## C2H6 adsorbate on clean α-quartz SiO2(0001), siloxane-terminated, coverage 0.70 × 10¹⁴ cm⁻², molecular state
ωB97M-V//r2SCAN+rVV10 results
remark: not checked against measurements
adsorbate binding energy E_b (more negative = stronger binding): -0.21 eV